Calculated properties

an extra Cu atom in amorphous Sc2O3, charge 0, mean over cells' lowest sites
functional: r2SCAN+rVV10 on r2SCAN geometries
remark: not checked against measurements; a learned potential made the glass; charge or spin leaves the guest in some cells
E$_{sol}$ (ref. bulk Cu): 2.36 eV
solution energy referenced to the isolated Cu atom: -1.77 eV